DFT results

r²SCAN gives InGaZnO4 (R3m) containing 1.4×10²¹ cm⁻³ of Al_Zn defects (11.1% of Zn sites) (Ga and Zn ordered into separate layers, periodic impurities in the neutral charge state, lattice vectors from r2SCAN before doping, SOC off) (remark: the same calculation in HSE06 missed its lab check) a Fermi level relative to the valence band maximum of 3.171 eV, a blue shift of the absorption edge of 1.435 eV, an electron Drude effective mass of 0.469 m₀ and a ħω_p of 2.00 eV.

LAK on r2SCAN geometries gives SnO2:W (P42/mnm, 4.17% of the Sn sublattice, [W] = 1.1×10²¹ cm⁻³) (neutral dopants in a periodic supercell, undoped r2SCAN lattice parameters, without SOC) (remark: the same calculation in HSE06 missed its lab check; dopant states pin the Fermi level, so the carrier count is an estimate) a Fermi level relative to the valence band maximum of 3.180 eV, a blue shift of the absorption edge of 1.120 eV, an electron Drude effective mass of 0.370 m₀ and a ħω_p of 1.54 eV.

HSE06 on r2SCAN geometries gives Br-substituted ZnO (P63mc, O-site dopant fraction 2.78%, dopant concentration 1.2×10²¹ cm⁻³) (neutral dopants in a periodic supercell, undoped r2SCAN lattice parameters, without SOC) (remark: this method missed its lab check) a Fermi level relative to the valence band maximum of 3.613 eV, a blue shift of the absorption edge of 1.244 eV, an electron Drude effective mass of 0.436 m₀ and a ħω_p of 1.93 eV.

LAK on r2SCAN geometries gives Si3Ge:P (host space group P-4m2, [P] = 2.5×10²⁰ cm⁻³, 0.694% of Si sites) (ordered alloy, periodic array of neutral dopants, site beside 4 Si, at the undoped r2SCAN lattice, site symmetry -42m, no spin-orbit coupling) (remark: the same calculation in HSE06 missed its lab check; another form is close in energy, and other methods may prefer it; the sampled k-points may miss some valleys) a Fermi level relative to the valence band maximum of 1.151 eV, an electron Drude effective mass of 0.449 m₀ and a ħω_p of 0.878 eV.